When one impact of a neutral 25 eV F atom on bare Si(100), with buckled dimers (p(2×2)) (incident along the normal, on a line that passes 1.79 Å from Si at the top and 0.84 Å from Si 1.4 Å below the top, slab at 0 K, depths below the host's highest atom, negative above it) is calculated with r2SCAN molecular dynamics (remark: one trajectory, not a mean), the kinetic energy of the slab (at 22.6 fs) is 2.89 eV, the kinetic energy of the slab (at 24 fs) is 5.64 eV, the kinetic energy of the slab (at 62.9 fs) is 10.59 eV, the kinetic energy of the slab (at 183.7 fs) is 7.58 eV, the kinetic energy of the slab (at 401.8 fs) is 7.59 eV and the kinetic energy of the slab (at 560.2 fs) is 7.14 eV.